DFT results

ordered Hf$_{0.5}$Zr$_{0.5}$SSe (P2$_{1}$/m, monoclinic), ultrathin sheet, 4L by HSE06+D3 (remark: doubtful: the k-points may have missed a band edge, or a crossing of bands) → calculated E$_{g}$ 1.40 eV